Compound & Case & Theory & Remark & Result \\
\hline
bare Mo(110) & MoO2Cl2 adsorbed on a full inhibitor layer of benzoic acid (bound by PhCOOH → C7H5O2* + ½ H2; 2.0 per nm²), 1.54 nm² cell & transition-state theory on r²SCAN+rVV10 & not checked against measurements; with estimated vibrations & kB T² d ln k_des/dT for molecular desorption at 400 °C 2.38 eV; log10 of the attempt frequency for molecular desorption in s⁻¹ at 400 °C 18.2; log10 of the molecular desorption rate constant in s⁻¹ at 250 °C -4.8; log10 of the molecular desorption rate constant in s⁻¹ at 400 °C 0.4; log10 of the molecular desorption rate constant in s⁻¹ at 550 °C 3.6 \\
bare Ru(0001) & reaction [C2H5S2]* + Ru(tmm)(CO)3 → [C2H5S2]Ru(tmm)(CO)2* + CO (Ru(tmm)(CO)3 = tricarbonyl(trimethylenemethane)ruthenium) at a full inhibitor layer of 1,2-ethanedithiol (bound by ethanedithiol → C2H5S2* + ½ H2; 3.2 per nm²), 1.57 nm² cell, gas at 10 Pa & transition-state theory on rev-vdW-DF2//r²SCAN+rVV10 & not checked against measurements; from a constrained structure, not a true saddle; the top may be a constrained point on the way into the layer; with estimated vibrations & log10 of the first-order rate constant for reaction of the adsorbed species, in s⁻¹, at 250 °C -1.2 \\
amorphous HfO2 with 6.7 OH/nm² & reaction LaCp3 → La(C5H5)2* + C5H5* (LaCp3 = tris(cyclopentadienyl)lanthanum), lateral cell area 1.19 nm², under 10 Pa of gas & transition-state theory on ωB97M-V//r²SCAN+rVV10 & r2SCAN+rVV10 missed its lab check on sticking probabilities; one patch of a glass that a learned potential made; with estimated vibrations & log10 of the first-order rate constant for reaction of the adsorbed species, in s⁻¹, at 250 °C 5.1 \\
bare TaN(100) (cubic, distorted) & reaction SiMe2(NMe2)2 → SiMe2(NMe2)* + NMe2* (SiMe2(NMe2)2 = bis(dimethylamino)dimethylsilane), 1.54 nm² supercell & r²SCAN+rVV10 & this method missed its lab check on barriers; a structure isn't fully relaxed; the ideal slab's distortion is peculiar to this cell & activation barrier from the adsorbed state 0.09 eV; apparent barrier (transition state vs. separated reactants) -2.43 eV \\
clean TiN(100) & MoO2Cl2 adsorbed on a full inhibitor layer of 2,2,6,6-tetramethyl-3,5-heptanedione (enol) (bound by Hthd → C11H19O2* + ½ H2; 1.7 per nm²), less one molecule per cell,, 1.78 nm² supercell & transition-state theory on r²SCAN+rVV10 & not checked against measurements; its electronic state is in doubt; with estimated vibrations & kB T² d ln k_des/dT for molecular desorption at 400 °C 4.75 eV; log10 of the attempt frequency for molecular desorption in s⁻¹ at 400 °C 19.1; log10 of the molecular desorption rate constant in s⁻¹ at 250 °C -26.6; log10 of the molecular desorption rate constant in s⁻¹ at 400 °C -16.4; log10 of the molecular desorption rate constant in s⁻¹ at 550 °C -10.0 \\
pristine Rh(111) & tricarbonyl(trimethylenemethane)ruthenium adsorbed on a full inhibitor layer of (dimethylamino)trimethylsilane (bound by SiMe3(NMe2) → SiC5H14N* + ½ H2; 2.0 per nm²), less one molecule per cell,, 0.99 nm² supercell & transition-state theory on optB88-vdW//r²SCAN+rVV10 & not checked against measurements; crowded by its periodic images; its electronic state is in doubt; r2SCAN+rVV10's magnetism here may be an artefact; the inhibitors move aside, over an unknown barrier; with estimated vibrations & kB T² d ln k_des/dT for molecular desorption at 250 °C 2.83 eV; log10 of the molecular desorption rate constant in s⁻¹ at 150 °C -14.4; log10 of the molecular desorption rate constant in s⁻¹ at 250 °C -7.9; log10 of the molecular desorption rate constant in s⁻¹ at 350 °C -3.6 \\
amorphous SiO2 with 4.1 OH/nm² & tris(cyclopentadienyl)lanthanum adsorbed on a full inhibitor layer of (dimethylamino)trimethylsilane (bound by SiMe3(NMe2) + H* → SiC3H9* + C2H7N; 2.8 per nm²), lateral cell area 1.45 nm², under 10 Pa of gas & transition-state theory on ωB97M-V//r²SCAN+rVV10 & not checked against measurements; one patch of a glass that a learned potential made; the slab has a lower form; with estimated vibrations & log10(equilibrium coverage) of the molecularly adsorbed species at 250 °C, as a fraction of sites and with reactions neglected -5.0 \\
hydrogen-passivated Si0.5Ge0.5(100)-(2×1) surface with a single H on every dimer atom & reaction Ge-H* + Hf(NEtMe)4 → Ge-Hf(NEtMe)3* + HNEtMe (Hf(NEtMe)4 = tetrakis(ethylmethylamido)hafnium), 1.22 nm² supercell & rev-vdW-DF2//r²SCAN+rVV10 & not checked against measurements; one random arrangement of the alloy & adsorbed-product state energy with respect to the isolated reactants -0.97 eV; overall energy change of reaction from isolated reactants to isolated products -0.45 eV; reaction energy for desorption of the gaseous product 0.52 eV \\